| Crystal | Space group | Theory | Result | measured |
|---|---|---|---|---|
| TbSCl | P21/c, #14 | r2SCAN+rVV10 | mass per unit volume 5.12 g/cm³; formation energy ΔEcp relative to the most competing phases 0 meV/atom | - |
| Nb3Mo2Ru | P-3m1, #164 | r²SCAN | mass per unit volume 9.67 g/cm³; formation energy ΔEcp relative to the most competing phases 1 meV/atom; atomization energy per atom 6.36 eV per atom; D(EF) 0.61 per eV per atom | - |
| ThIn3 | Pm-3m | r²SCAN | mass per unit volume 9.08 g/cm³; formation energy ΔEcp relative to the most competing phases -116 meV/atom; atomization energy per atom 3.74 eV per atom; D(EF) 0.57 per eV per atom | density = 9.25 g/cm³ (L12, 298 K, X-ray powder diffraction) |
| NaSrHg | Pnma, #62 | r2SCAN+rVV10 | mass per unit volume 5.37 g/cm³; formation energy ΔEcp relative to the most competing phases 51 meV/atom; atomization energy per atom 1.62 eV per atom; D(EF) 0.59 per eV per atom | - |
| Cs2LiTaTe4 | Fddd | r2SCAN+rVV10 | mass per unit volume 4.92 g/cm³; formation energy ΔEcp relative to the most competing phases -2 meV/atom; atomization energy per atom 3.67 eV per atom | - |
| BaZn2O3 | Immm, #71 | r2SCAN+rVV10 | mass per unit volume 6.67 g/cm³; formation energy ΔEcp relative to the most competing phases 8 meV/atom; atomization energy per atom 4.45 eV per atom | - |
| Bi4O4Se3 | Cm, #8 | r²SCAN | mass per unit volume 8.62 g/cm³; formation energy ΔEcp relative to the most competing phases 49 meV/atom; atomization energy per atom 3.46 eV per atom | - |
| hafnium silicon telluride | P4/nmm, #129 | optB86b-vdW | mass per unit volume 8.47 g/cm³; formation energy ΔEcp relative to the most competing phases -30 meV/atom; D(EF) 0.22 per eV per atom | density = 8.47 g/cm³ (calculated from lattice parameters) |
| Cr4GeSe8 | F-43m | r²SCAN | mass per unit volume 5.25 g/cm³; formation energy ΔEcp relative to the most competing phases 14 meV/atom; atomization energy per atom 3.63 eV per atom; D(EF) 0.06 per eV per atom | - |
| W7MoSe16 | P-6m2, #187 | r2SCAN+rVV10 | mass per unit volume 8.86 g/cm³; formation energy ΔEcp relative to the most competing phases 0 meV/atom; atomization energy per atom 5.13 eV per atom | - |
| AgAlSnSe4 | I-4, #82 | r2SCAN+rVV10 | mass per unit volume 5.06 g/cm³; formation energy ΔEcp relative to the most competing phases 14 meV/atom; atomization energy per atom 3.61 eV per atom | - |
| MgHgCd2Se4 | I-42m, #121 | r2SCAN+rVV10 | mass per unit volume 5.70 g/cm³; formation energy ΔEcp relative to the most competing phases 18 meV/atom; atomization energy per atom 2.78 eV per atom | - |
| Ag2InBSe4 | I-4, #82 | r2SCAN+rVV10 | mass per unit volume 5.90 g/cm³; formation energy ΔEcp relative to the most competing phases 29 meV/atom; atomization energy per atom 3.57 eV per atom | - |
| Rb2CdSnO4 | I-4, #82 | r²SCAN | mass per unit volume 4.99 g/cm³; formation energy ΔEcp relative to the most competing phases 47 meV/atom; atomization energy per atom 3.73 eV per atom | - |
| CaSn2Sb2 | Cmcm, #63 | r2SCAN+rVV10 | mass per unit volume 5.71 g/cm³; formation energy ΔEcp relative to the most competing phases 75 meV/atom; atomization energy per atom 3.34 eV per atom; D(EF) 0.20 per eV per atom | - |
| Nb2Cr2C3 | C2/m, #12 | r²SCAN | mass per unit volume 6.90 g/cm³ | - |
| SrCaTi2Ge2O10 | P21 | r2SCAN+rVV10 | mass per unit volume 4.47 g/cm³; formation energy ΔEcp relative to the most competing phases 1 meV/atom; atomization energy per atom 6.08 eV per atom | - |
| Ho4GeSi3 | Pmm2, #25 | r²SCAN | mass per unit volume 7.92 g/cm³; formation energy ΔEcp relative to the most competing phases 6 meV/atom; D(EF) 0.44 per eV per atom | - |
| MnPd15Au4 | P4/mmm, #123 | r²SCAN | mass per unit volume 13.14 g/cm³; formation energy ΔEcp relative to the most competing phases -1 meV/atom; atomization energy per atom 4.05 eV per atom; D(EF) 0.93 per eV per atom | - |
| Ag2AlBSe4 | I-4, #82 | r2SCAN+rVV10 | mass per unit volume 5.48 g/cm³; formation energy ΔEcp relative to the most competing phases 33 meV/atom; atomization energy per atom 3.80 eV per atom | - |
| Tb2Mg3Co2 | Cmmm, #65 | r²SCAN | mass per unit volume 5.44 g/cm³; formation energy ΔEcp relative to the most competing phases 26 meV/atom; D(EF) 0.44 per eV per atom | - |
| Mg2CrGa3 | Cmcm | r²SCAN | mass per unit volume 4.99 g/cm³; formation energy ΔEcp relative to the most competing phases -28 meV/atom; atomization energy per atom 2.75 eV per atom; D(EF) 0.26 per eV per atom | - |
| Ca2Co4Ge3P | P4mm, #99 | GGA-PBEsol | mass per unit volume 6.21 g/cm³; formation energy ΔEcp relative to the most competing phases 3 meV/atom; D(EF) 0.62 per eV per atom | - |
| SrAl2H2 | P-3m1, #164 | r²SCAN | mass per unit volume 2.82 g/cm³; formation energy ΔEcp relative to the most competing phases 29 meV/atom; atomization energy per atom 3.10 eV per atom; D(EF) 0.05 per eV per atom | - |